SevenNet-0+D3(BJ) (machine-learned potential) run on TaO2I (Cmcm), sheet, 2 layers finished: cleavage energy = 0.29 J/m²
r2SCAN+rVV10 run on monoclinic ZrSn₂S₄Se₂ (C2/m), two-dimensional crystal, 2-layer slab finished: cleavage energy = 0.28 J/m²
rVV10 run on rhombohedral BiSbSeTe₂ (R3̄m), two-dimensional crystal, number of layers: 1 finished: cleavage energy = 0.43 J/m²
rVV10 run on rhombohedral LaFAt₂ (R3m), two-dimensional crystal, 2-layer slab finished: cleavage energy = 0.32 J/m²
HSE06+D3 run on rhombohedral LaH₂Cl (R3̄m), two-dimensional crystal, 3-layer slab (remark: doubtful: the cell may not be fully relaxed) finished: cleavage energy = 0.19 J/m²
rVV10 run on FeRhSe2 (P-4m2), sheet, 3 layers finished: cleavage energy = 0.54 J/m²
r2SCAN+rVV10 run on monoclinic TiMoSeTe₃ (C2/m), two-dimensional crystal, number of layers: 1 finished: cleavage energy = 0.41 J/m²
rVV10 run on monoclinic BiSBr (P2₁/m), two-dimensional crystal, 3-layer slab finished: cleavage energy = 0.30 J/m²
r2SCAN+D3(BJ) run on TiPtSe4 (C2/m), sheet, 3 layers finished: cleavage energy = 0.45 J/m²
rev-vdW-DF2 run on orthorhombic MoReS₄ (Pmmn), two-dimensional crystal, 2-layer slab finished: cleavage energy = 0.43 J/m²
SevenNet-l3i5+D3(BJ) (machine-learned potential) run on Y2CI2 (P-3m1), sheet, 3 layers finished: cleavage energy = 0.33 J/m²
r2SCAN+D3(BJ)-ATM run on monoclinic TaTi₂Sn₂Se₁₀ (C2/m), two-dimensional crystal, 2-layer slab finished: cleavage energy = 0.29 J/m²
r2SCAN+D3(BJ) run on monoclinic ZrSe₂I₂ (C2/m), two-dimensional crystal, 4-layer slab finished: cleavage energy = 0.23 J/m²
r2SCAN+D3(BJ) run on rhombohedral Sn₃S₄Se₂ (R3), two-dimensional crystal, number of layers: 1 finished: cleavage energy = 0.29 J/m²
HSE06+D3 run on orthorhombic ScOCl (Pmmn), two-dimensional crystal, number of layers: 1 finished: cleavage energy = 0.16 J/m²
SevenNet-0+D3(BJ) (machine-learned potential) run on monoclinic BiBr₃ (P2₁/c), two-dimensional crystal, number of layers: 1 finished: cleavage energy = 0.17 J/m²